HSE06-D3(BJ)//r2SCAN+rVV10 predicts that the etch step (*O)2SiF2 + HCl(g) + H2O(g) → (*O)SiClF2 + *OH + H2O(g) (HCl breaking the Si-O back bond, with H2O as the proton's relay) on OH-terminated α-quartz SiO2(0001) (geminal silanols, 9.7 OH/nm²) (1.44 nm² surface cell) (remark: not checked against measurements) has a reaction energy (from the separated reactants to the separated products) of 0.66 eV, a reaction energy (from the separated reactants to the separated products, at the best site found) of 0.21 eV and a reaction energy (from the separated reactants to the adsorbed products, before desorption) of 0.10 eV.
rev-vdW-DF2 predicts that the MoO2(C2H5)Br + H → MoO2Br + C2H6 reaction with all species adsorbed on Mo(110) (remark: this method puts whole depositions too far uphill) has a reaction energy (each species adsorbed separately) of 0.53 eV.
optB88-vdW//r2SCAN+rVV10 gives the reaction C6H11O* + H2 → C6H12O + H* at a full inhibitor layer of 3-hexyne (bound by hexyne + H* → C6H11*; 2.8 per nm²) on Cu2O(100) with 5.6 bridging OH per 100 Å² (model for the native oxide on copper) (1.43 nm² supercell) (remark: r2SCAN+rVV10 missed its lab check on layers' densities and losses) a reaction energy (from the separated reactants to the separated products) of 0.93 eV.
r2SCAN+rVV10//rev-vdW-DF2 gives surface decomposition of CH2CHCHC* to CHCHCHC* + H* on the Si termination of tetragonal-phase WSi2(112) (remark: not checked against measurements; the surface itself rearranges) a reaction energy (each species adsorbed separately) of 0.19 eV.
optB88-vdW//r2SCAN+rVV10 predicts that the reaction Hf(MeCp)2Me(OMe) → Hf(MeCp)2(OMe)* + Me* (Hf(MeCp)2Me(OMe) = methoxo(methyl)bis(methylcyclopentadienyl)hafnium) on a-TiO2 with a surface OH coverage of 4.1 per nm² (1.46 nm² supercell) (remark: not checked against measurements; one patch of a glass that a learned potential made) has a reaction energy (from the separated reactants to the adsorbed products, with the surface annealed) of -1.61 eV.
RPBE//rev-vdW-DF2 predicts that breakdown of Ti(CH3)(NH3)Cl3 already adsorbed on N/Ti-terminated TiN(100) into Ti(NH3)Cl3* and CH3* (remark: this method puts whole depositions too far uphill) has a reaction energy (each species adsorbed separately) of 0.61 eV.
rev-vdW-DF2 gives the reaction Rh(acac)(CO)2* + O* → Rh(CH3C(O)CHC(CH2)O)(CO)2* + OH* on Rh(111) (acac: acetylacetonate) (remark: this method puts whole depositions too far uphill) a reaction energy (each species adsorbed separately) of -0.15 eV.
RPBE//rev-vdW-DF2 predicts that the surface step SiCl2OH(ads) → SiClOH(ads) + Cl(ads) on CsCl-structured RuSi(110) with mixed Ru/Si termination (remark: not checked against measurements) has a reaction energy (each species adsorbed separately) of 0.47 eV.
HSE06-D3(BJ)//r2SCAN+rVV10 with a ωB97M-V cluster correction predicts that the etch step (*Si)3Si(OH) + HCl(g) → (*Si)3SiCl + H2O(g) (HCl replacing OH) on Si(111), with one OH on each top Si atom (1.15 nm² cell) (remark: not checked against measurements) has a reaction energy (from the separated reactants to the separated products) of -0.22 eV, a reaction energy (from the separated reactants to the adsorbed products, before desorption) of -0.40 eV and a desorption energy of the gaseous product of 0.18 eV.
rev-vdW-DF2 predicts that the surface reaction Al(C2H5)* + H* = Al* + C2H6* on the Al/Ni-terminated (110) facet of NiAl (remark: this method puts whole depositions too far uphill) has a reaction energy (each species adsorbed separately) of 0.58 eV.
rev-vdW-DF2 predicts that Ir(C2H4)F5* → IrF5* + C2H4* on Ir(111) (remark: this method puts whole depositions too far uphill) has a reaction energy (each species adsorbed separately) of -0.27 eV.
r2SCAN+rVV10//rev-vdW-DF2 gives the H-elimination step cyclo[CCHCHCH(O)CHCH]* → cyclo[CCCHCH(O)CHCH]* + H* on an Ru(10-15) slab (remark: not checked against measurements) a reaction energy (each species adsorbed separately) of -0.14 eV.
RPBE//r2SCAN+rVV10 gives the reaction PH2* → PH* + H* (decomposition of an adsorbed fragment; the group's H moves to a surface Si atom that is two bonds from its site, and its P atom bonds to a surface Si atom that is two bonds from its site) at the two atoms of one dimer (Ge-PH2 and Ge-H) on otherwise clean silicon (001)-(2×1) surface (2.36 nm² surface cell) (remark: not checked against measurements; a bare dimer is flat rather than buckled in some state) a reaction energy of -0.13 eV and a reaction energy (to the product, at the best site found) of -0.54 eV.
PBE0-D3(BJ) on r2SCAN+rVV10 geometries predicts that the reaction Si-O + HBr → Si-Br + H-O of one molecule with one Si-O bond in PSG with a cation fraction P/(P + Si) of 1/9 (model Si32P4O74) (lowest of all such bonds tested) (remark: the same calculation in r2SCAN+rVV10 missed its lab check on reaction energies; the glass is a bond-switching model) has a reaction energy (from the free gas and the empty glass, negative if favourable) of -0.22 eV.
r2SCAN+rVV10//rev-vdW-DF2 gives the reaction SiN(C(CH3)(NCH(CH3)2))(CH(CH3)2)* → iPr-amd* + Si* on Co(0001) (iPr-amd: N,N'-diisopropylacetamidinate) (remark: not checked against measurements; its magnetic state may differ from rev-vdW-DF2's) a reaction energy (each species adsorbed separately) of 0.34 eV.
optB88-vdW//r2SCAN+rVV10 predicts that the reaction HfCl4 → HfCl3* + Cl* at a full inhibitor layer of p-toluidine (bound by toluidine → C7H8N* + ½ H2; 2.0 per nm²) on clean (110) facet of W (1.48 nm² supercell) (remark: not checked against measurements) has a reaction energy (from the separated reactants to the adsorbed products) of -0.63 eV.
r2SCAN+rVV10//rev-vdW-DF2 predicts that the reaction Sc(CH3NC(CH3)NCH2)Cp2* → ScCp2* + CH3NC(CH3)NCH2* on Al/Sc-terminated Al3Sc(111) (remark: this method puts whole depositions too far uphill) has a reaction energy (each species adsorbed separately) of -0.48 eV.
rev-vdW-DF2//r2SCAN+rVV10 predicts that the reaction N-H* + HfCpCl3 → N-Hf(C5H5)Cl2* + HCl (HfCpCl3 = trichloro(cyclopentadienyl)hafnium) on amorphous Si3N4 surface with 4.3 NH2 nm⁻² and 4.3 NH nm⁻² (1.16 nm² supercell) (remark: not checked against measurements; its edge-sharing tetrahedra may be unusually reactive; one patch of a glass that a learned potential made; the slab has a lower form) has a reaction energy (from the separated reactants to the separated products) of -0.13 eV.
optB88-vdW//rev-vdW-DF2 predicts that the reaction BH3* + Cl* → BH2* + HCl* on Ni(111) (remark: not checked against measurements) has a reaction energy (each species adsorbed separately) of 1.57 eV.
ωB97M-V//r2SCAN+rVV10 predicts that the reaction O-H* + O-Hf(NEtMe)3* → (O)2Hf(NEtMe)2* + HNEtMe (later ligand exchange; following O-H* + Hf(NEtMe)4 → O-Hf(NEtMe)3* + HNEtMe; the grafted Hf is bonded to two O and one OH of the surface) on hydroxylated monoclinic ZrO2(001) with 7.5 bridging OH/nm² (1.07 nm² surface cell) (remark: not checked against measurements) has a reaction energy (to the separated products) of 0.64 eV, a reaction energy (to the separated products, at the best site found) of 0.56 eV, a reaction energy (to the adsorbed products, before desorption) of -0.86 eV and a desorption energy of the gaseous product of 1.50 eV.
rev-vdW-DF2//r2SCAN+rVV10 gives the reaction O-[C4H12NSi]* + AlMe3 → O-AlMe2* + [C4H12NSi]Me (AlMe3 = trimethylaluminium) at a full inhibitor layer of bis(dimethylamino)dimethylsilane (bound by SiMe2(NMe2)2 + H* → SiC4H12N* + C2H7N; 1.8 per nm²) on a-Al2O3 with a surface OH coverage of 7.2 per nm² (1.11 nm² supercell) (remark: not checked against measurements; one patch of a glass that a learned potential made; the slab has a lower form) a reaction energy (from the separated reactants to the adsorbed products) of -0.54 eV and a reaction energy (from the separated reactants to the separated products) of -0.06 eV.
r2SCAN on r2SCAN+rVV10 geometries predicts that the reaction Si-H + H2O → Si-OH + H2 of one molecule with one Si-H bond in amorphous SiCN:H dielectric whose H atomic fraction is 39% (represented by Si36N22C28H54) (for one reaction site picked to give a low-energy transition state, where H bonded to 1 Si is displaced from Si bonded to 1 H, 1 N and 2 C, breaking a 1.5 Å bond) (remark: the same calculation in r2SCAN+rVV10 missed its lab check on reaction energies; the glass is a bond-switching model) has a reaction energy (from the free gas and the empty glass, with the by-product removed to the gas, negative if favourable) of -1.06 eV.
rev-vdW-DF2 gives SiCl2F2* → SiClF2* + Cl* on the Si-terminated NiSi2(111) surface (remark: not checked against measurements) a reaction energy (each species adsorbed separately) of -0.86 eV.
rev-vdW-DF2 gives the reaction MoF5* + SiI3* → MoF4* + SiFI3* on the Si-terminated Mo3Si(110) surface (remark: this method puts whole depositions too far uphill; a bond is so stretched that an adsorbate may be little more than its pieces) a reaction energy (each species adsorbed separately) of -0.71 eV.
r2SCAN+rVV10//rev-vdW-DF2 predicts that the dissociation of adsorbed SiClCH2CHCH2 into adsorbed CH2CHCH2 and SiCl on the Si-terminated CoSi2(111) surface (remark: not checked against measurements) has a reaction energy (each species adsorbed separately) of -0.20 eV.
r2SCAN+rVV10 predicts that the etch step *TaCl3 + *Cl → TaCl4(g) (the Ta is an adatom, and takes Cl from the terrace) on Ta(110) at a terrace loading of 3.3 Cl/nm² (1.23 nm² surface cell) (remark: not checked against measurements; the open-shell product is less sure) has a reaction energy (to the separated products) of 5.44 eV and a desorption energy of the gaseous product (from its lowest adsorbed form found) of 4.99 eV.
RPBE//rev-vdW-DF2 gives the decomposition of the NH adsorbate to H and N adatoms on aluminum-terminated RuAl(100) (remark: not checked against measurements) a reaction energy (each species adsorbed separately) of 0.20 eV.
rev-vdW-DF2 on r2SCAN+rVV10 geometries gives the reaction Si-O + HF → Si-F + H-O of one molecule with one Si-O bond in OSG network (SiCOH) of composition Si22C22O33H66 with as many CH3 groups as silicon atoms (lowest of all such bonds tested) (remark: the same calculation in r2SCAN+rVV10 missed its lab check on reaction energies; the glass is a bond-switching model) a reaction energy (from the free gas and the empty glass, negative if favourable) of -0.78 eV.
RPBE//rev-vdW-DF2 predicts that the reaction CH3CH2CH3* → CH3CH2CH2* + H* on Si/Ti-terminated C54-TiSi2(131) (axes a < b < c) (remark: not checked against measurements) has a reaction energy (each species adsorbed separately) of 0.54 eV.
RPBE//r2SCAN+rVV10 gives the reaction O-H* + WF6 → O-WF5* + HF (first ligand exchange) on hydroxylated (0001) surface of wurtzite-type ZnO, bearing 5.6 bridging OH groups per square nanometre (1.08 nm² surface cell) (remark: not checked against measurements; the polar slab has an unscreened field) a reaction energy (from the separated reactants to the separated products) of -0.56 eV, a reaction energy (from the separated reactants to the separated products, at the best site found) of -0.88 eV, a reaction energy (from the separated reactants to the adsorbed products, before desorption) of -0.81 eV and a desorption energy of the gaseous product of 0.25 eV.
r2SCAN+rVV10//rev-vdW-DF2 gives the reaction Al(CH3CH(CH2)CH3)(iPr-amd)* → Al(CH3CH(CH2)CH3)* + iPr-amd* on Al/Co-terminated CoAl(110) (iPr-amd: N,N'-diisopropylacetamidinate) (remark: this method puts whole depositions too far uphill; the slab's lower magnetic state isn't used) a reaction energy (each species adsorbed separately) of -0.15 eV.
rev-vdW-DF2 gives the reaction SiF3* → SiF2* + F* on Si-terminated TaSi2(10-12) (remark: not checked against measurements) a reaction energy (each species adsorbed separately) of 0.42 eV.